DFT results

Formula, Space group, System, Theory, Result
Rh₃Sb, Pm-3m, -, G0W0@r2SCAN, "inelastic lifetime τ of 2 eV electrons in the G0W0 approximation 6.5 fs; electron λ_inel (2 eV, G₀W₀) 3.7 nm; electron λ_inel (5 eV, G₀W₀) 3.0 nm; hot-hole lifetime at 2 eV (G0W0) 3.1 fs; hole IMFP at 2 eV (G0W0) 1.0 nm"
Hf₄NiP, I422, start: r²SCAN, G0W0@r2SCAN, "inelastic lifetime τ of 2 eV electrons in the G0W0 approximation 5.0 fs; electron λ_inel (2 eV, G₀W₀) 1.7 nm; hot-hole lifetime at 2 eV (G0W0) 3.5 fs; hole IMFP at 2 eV (G0W0) 0.5 nm; electron λ_inel (5 eV, G₀W₀) 0.5 nm"
Th₄Ni₂C₅, Pmmm, -, G0W0@r2SCAN, "inelastic lifetime τ of 2 eV electrons in the G0W0 approximation 7.5 fs; electron λ_inel (2 eV, G₀W₀) 1.9 nm; electron λ_inel (5 eV, G₀W₀) 0.4 nm; hot-hole lifetime at 2 eV (G0W0) 4.1 fs; hole IMFP at 2 eV (G0W0) 0.8 nm"
NiCo₂S₄ (nickel cobalt sulfide), Fd-3m, -, G0W0@r2SCAN, "inelastic lifetime τ of 2 eV electrons in the G0W0 approximation 5.4 fs; electron λ_inel (2 eV, G₀W₀) 1.5 nm; electron λ_inel (5 eV, G₀W₀) 2.13 nm; hot-hole lifetime at 2 eV (G0W0) 2.3 fs; hole IMFP at 2 eV (G0W0) 0.3 nm"
TlSe-type InGaTe₂, -, -, G0W0@r2SCAN, "inelastic lifetime τ of 2 eV electrons in the G0W0 approximation 24.0 fs; electron λ_inel (2 eV, G₀W₀) 14.8 nm; electron λ_inel (5 eV, G₀W₀) 2.3 nm; hot-hole lifetime at 2 eV (G0W0) 24.2 fs; hole IMFP at 2 eV (G0W0) 10.3 nm"
TaMo3, Pm-3n, -, G0W0@r2SCAN, "inelastic lifetime τ of 2 eV electrons in the G0W0 approximation 10.0 fs; electron λ_inel (2 eV, G₀W₀) 3.2 nm; electron λ_inel (5 eV, G₀W₀) 0.7 nm; hot-hole lifetime at 2 eV (G0W0) 6.5 fs; hole IMFP at 2 eV (G0W0) 1.5 nm"
AuSi, Cmcm, -, G0W0@r2SCAN, "inelastic lifetime τ of 2 eV electrons in the G0W0 approximation 13.5 fs; electron λ_inel (2 eV, G₀W₀) 8.6 nm; electron λ_inel (5 eV, G₀W₀) 2.1 nm; hot-hole lifetime at 2 eV (G0W0) 18.9 fs; hole IMFP at 2 eV (G0W0) 9.9 nm"
LaThTe₆, Amm2, -, G0W0@r2SCAN, "inelastic lifetime τ of 2 eV electrons in the G0W0 approximation 29.7 fs; electron λ_inel (2 eV, G₀W₀) 2.3 nm; electron λ_inel (5 eV, G₀W₀) 0.7 nm; hot-hole lifetime at 2 eV (G0W0) 19.8 fs; hole IMFP at 2 eV (G0W0) 5.8 nm"
Sc₂Ag₃, I4/mmm, -, G0W0@r2SCAN, "inelastic lifetime τ of 2 eV electrons in the G0W0 approximation 3.05 fs; electron λ_inel (2 eV, G₀W₀) 0.6 nm; electron λ_inel (5 eV, G₀W₀) 0.4 nm; hot-hole lifetime at 2 eV (G0W0) 3.7 fs; hole IMFP at 2 eV (G0W0) 2.5 nm"
ZrTi₃N₄, Cmmm, -, G0W0@r2SCAN, "inelastic lifetime τ of 2 eV electrons in the G0W0 approximation 2.7 fs; electron λ_inel (2 eV, G₀W₀) 0.6 nm; electron λ_inel (5 eV, G₀W₀) 0.3 nm; hot-hole lifetime at 2 eV (G0W0) 4.7 fs; hole IMFP at 2 eV (G0W0) 3.7 nm"
Sr2Zn3Ge, Pmm2, -, G0W0@r2SCAN, "inelastic lifetime τ of 2 eV electrons in the G0W0 approximation 3.6 fs; electron λ_inel (2 eV, G₀W₀) 2.1 nm; electron λ_inel (5 eV, G₀W₀) 1.0 nm; hot-hole lifetime at 2 eV (G0W0) 2.1 fs; hole IMFP at 2 eV (G0W0) 1.1 nm"
Li₂Ag, P6/mmm, -, G0W0@r2SCAN, "inelastic lifetime τ of 2 eV electrons in the G0W0 approximation 3.1 fs; electron λ_inel (2 eV, G₀W₀) 3.3 nm; electron λ_inel (5 eV, G₀W₀) 1.0 nm; hot-hole lifetime at 2 eV (G0W0) 3.2 fs; hole IMFP at 2 eV (G0W0) 2.8 nm"
Ti2Ge, P-62m, -, G0W0@r2SCAN, "inelastic lifetime τ of 2 eV electrons in the G0W0 approximation 4.7 fs; electron λ_inel (2 eV, G₀W₀) 0.7 nm; electron λ_inel (5 eV, G₀W₀) 0.2 nm; hot-hole lifetime at 2 eV (G0W0) 5.0 fs; hole IMFP at 2 eV (G0W0) 1.2 nm"
Nb₃Te₂, I4/mmm, -, G0W0@r2SCAN, "inelastic lifetime τ of 2 eV electrons in the G0W0 approximation 6.8 fs; electron λ_inel (2 eV, G₀W₀) 2.01 nm; electron λ_inel (5 eV, G₀W₀) 0.7 nm; hot-hole lifetime at 2 eV (G0W0) 6.6 fs; hole IMFP at 2 eV (G0W0) 1.9 nm"
MgAuZn, Cmcm, -, G0W0@r2SCAN, "inelastic lifetime τ of 2 eV electrons in the G0W0 approximation 13.2 fs; electron λ_inel (2 eV, G₀W₀) 13.9 nm; electron λ_inel (5 eV, G₀W₀) 3.16 nm; hot-hole lifetime at 2 eV (G0W0) 6.9 fs; hole IMFP at 2 eV (G0W0) 7.6 nm"
YNiGe₂, Cmcm, -, G0W0@r2SCAN, "inelastic lifetime τ of 2 eV electrons in the G0W0 approximation 13.5 fs; electron λ_inel (2 eV, G₀W₀) 6.6 nm; electron λ_inel (5 eV, G₀W₀) 1.2 nm; hot-hole lifetime at 2 eV (G0W0) 6.9 fs; hole IMFP at 2 eV (G0W0) 1.2 nm"
Sr₃Sn₄, Cmcm, -, G0W0@r2SCAN, "inelastic lifetime τ of 2 eV electrons in the G0W0 approximation 5.9 fs; electron λ_inel (2 eV, G₀W₀) 2.1 nm; electron λ_inel (5 eV, G₀W₀) 0.6 nm; hot-hole lifetime at 2 eV (G0W0) 3.1 fs; hole IMFP at 2 eV (G0W0) 1.1 nm"
Sr5Ge3, I4/mcm, -, G0W0@r2SCAN, "inelastic lifetime τ of 2 eV electrons in the G0W0 approximation 6.4 fs; electron λ_inel (2 eV, G₀W₀) 1.3 nm; electron λ_inel (5 eV, G₀W₀) 0.4 nm; hot-hole lifetime at 2 eV (G0W0) 2.3 fs; hole IMFP at 2 eV (G0W0) 0.6 nm"
Li₂ZnSi, P6₃/mmc, -, G0W0@r2SCAN, "inelastic lifetime τ of 2 eV electrons in the G0W0 approximation 10.0 fs; electron λ_inel (2 eV, G₀W₀) 7.3 nm; electron λ_inel (5 eV, G₀W₀) 2.4 nm; hot-hole lifetime at 2 eV (G0W0) 6.9 fs; hole IMFP at 2 eV (G0W0) 4.9 nm"
Mg₂Pd₃Au, P4/mmm, -, G0W0@r2SCAN, "inelastic lifetime τ of 2 eV electrons in the G0W0 approximation 8.5 fs; electron λ_inel (2 eV, G₀W₀) 9.9 nm; electron λ_inel (5 eV, G₀W₀) 1.9 nm; hot-hole lifetime at 2 eV (G0W0) 11.3 fs; hole IMFP at 2 eV (G0W0) 2.0 nm"
Ta5Ga2As, I4/mcm, start: r²SCAN, G0W0@r2SCAN, "inelastic lifetime τ of 2 eV electrons in the G0W0 approximation 15.9 fs; electron λ_inel (2 eV, G₀W₀) 4.8 nm; hot-hole lifetime at 2 eV (G0W0) 15.7 fs; hole IMFP at 2 eV (G0W0) 2.6 nm; electron λ_inel (5 eV, G₀W₀) 0.6 nm"
D023 hafnium trialuminide, I4/mmm, -, G0W0@r2SCAN, "inelastic lifetime τ of 2 eV electrons in the G0W0 approximation 12.6 fs; electron λ_inel (2 eV, G₀W₀) 6.6 nm; electron λ_inel (5 eV, G₀W₀) 1.1 nm; hot-hole lifetime at 2 eV (G0W0) 11.4 fs; hole IMFP at 2 eV (G0W0) 6.3 nm"
NbPd₂, Immm, -, G0W0@r2SCAN, "inelastic lifetime τ of 2 eV electrons in the G0W0 approximation 6.2 fs; electron λ_inel (2 eV, G₀W₀) 2.4 nm; electron λ_inel (5 eV, G₀W₀) 1.5 nm; hot-hole lifetime at 2 eV (G0W0) 8.8 fs; hole IMFP at 2 eV (G0W0) 2.3 nm"
Ag₂Zn₃, C2/m, -, G0W0@r2SCAN, "inelastic lifetime τ of 2 eV electrons in the G0W0 approximation 22.2 fs; electron λ_inel (2 eV, G₀W₀) 24.4 nm; electron λ_inel (5 eV, G₀W₀) 5.56 nm; hot-hole lifetime at 2 eV (G0W0) 16.1 fs; hole IMFP at 2 eV (G0W0) 18.3 nm"